Calculations on Ga3AlO6 (space group Cm) (+1% biaxial strain in the (100) plane) with GLLB-SC (remark: doubtful) yield a reciprocal of the direction-averaged inverse hole effective mass of 4.091 m₀.
Calculations on TiSSe (space group P-3m1) (-2% uniaxial strain along [1-100]) with PBE+D3(BJ) yield an atomic volume of 18.9 A^3/atom.
Calculations on Zn2SbBr (space group P3m1) (+3% uniaxial strain along [1-100]) with r2SCAN+D4 yield a mean density of states in a window of roughly ±0.2 eV centred on EF of 0.093 states/eV per atom.
Calculations on auricupride (AuCu3) with PET-OMat-S (machine-learned potential) yield an isotropic shear modulus μ (Hill approximation) of 41.56 GPa, an aggregate Young's modulus Y (VRH) of 113.5 GPa, a stiffness matrix element C11 of 173.1 GPa, a stiffness matrix element C12 of 125.6 GPa and a stiffness matrix element C44 of 60.42 GPa. In experiments on AuCu3 (Pm-3m), the C11 is 190.7 GPa (single crystal), the C12 is 138.3 GPa (fcc, single crystal, ordered) and the C44 is 66.3 GPa (single crystal). In experiments on AuCu3 (fcc, Fm-3m), the Young's modulus is 114.74 GPa (polycrystal).
Calculations on Ca2SbF (space group R-3m) with HSE06@PBE yield a theoretical electronic band gap of 1.43 eV.
Calculations on orthorhombic palladium nickel germanide (PdNiGe2) (space group Pmn2_1, No. 31) with DFT (LDA) yield a mean density of states in a window of roughly ±0.2 eV centred on EF of 0.332 states/eV per atom.
With DFT-HSE06, we obtain for a sheet of CoI2 a theoretical electronic band gap of 0.00 eV.
Calculations on monoclinic LiSbS2 (space group C2/c, No. 15) with DFT-r2SCAN yield a structural energy difference relative to the P3m1 form of -114.9 meV atom⁻¹.
With DFT-PBE, we obtain for hexagonal BaBPF10 (space group P-62m, No. 189) (+1.5% biaxial strain in the (0001) plane, other dimensions held) an effective mass of electrons of 0.70 m₀.
With DFT-PBE, we obtain for monoclinic tantalum niobium nitride (Ta3Nb5N8) (space group Pm, No. 6) (at 4 GPa) a mean density of states in a window of roughly ±0.4 eV centred on EF of 0.194 states/eV per atom.
With DFT-PBEsol, we obtain for gray antimony (Sb) (+1% biaxial strain in the (0001) plane, other dimensions held) (remark: doubtful: the k-mesh, or the interpolation on it, may be too coarse) a mean density of states in a window of roughly ±0.2 eV centred on EF of 0.064 states/eV per atom.
Calculations on tetragonal lead gallium vanadium oxide (Pb2GaVO6) (space group P4/mmm, No. 123) (at 12 GPa) with DFT-PBEsol (remark: doubtful: the k-mesh, or the interpolation on it, may be too coarse) yield a mean density of states in a window of roughly ±0.2 eV centred on EF of 0.076 states/eV per atom.
Calculations on tetragonal lead tin oxide (PbSnO2) (space group P4mm, No. 99) with DFT (LDA) yield a reciprocal of the direction-averaged inverse hole effective mass of 2.498 m₀.
Calculations on L12 ScAl3 (space group Pm-3m) (+1.5% biaxial strain in the (001) plane, other dimensions held) with DFT-PBE yield a mean density of states in a window of roughly ±0.2 eV centred on EF of 0.349 states/eV per atom, a mean magnitude of the group velocity on the Fermi surface of 6.831 10⁵ m/s, an energy relative to the unstrained structure of 4.882 meV atom⁻¹ and a mean in-plane normal stress in the tension-positive convention of 2.999 GPa.
With SevenNet-0+D3(BJ) (machine-learned potential), we obtain for trigonal titanium tin sulfide (TiSnS4) (space group P-3m1, No. 164) (-1.6% biaxial strain in the (0001) plane) (remark: without LO-TO splitting) a highest phonon wavenumber at q = 0 (without LO–TO splitting) of 355 cm-1.
Calculations on wurtzite SiGe with Tersoff (force field) yield an isotropic shear modulus μ (Hill approximation) of 56.95 GPa, an aggregate Young's modulus Y (VRH) of 140.0 GPa, a structural energy difference relative to the R3 form of -301.4 meV atom⁻¹, a Hill-averaged Poisson ratio of 0.230, a Vickers hardness predicted by an empirical model of 8.599 GPa and a longitudinal sound velocity vl (polycrystalline) of 6.424 km s⁻¹.